Calculated properties

According to r²SCAN, In4AlN5 (I-4m2) has a softest optical mode frequency at q = 0 (negative if unstable) of 84.08 cm⁻¹, a mean κ_lat (T = 300 K) of 59.90 W/(m K), an in-plane (⊥ c) lattice thermal conductivity at 300 K of 69.99 W/(m K) and an average lattice thermal conductivity of the isotopically pure crystal at 300 K of 60.36 W/(m K).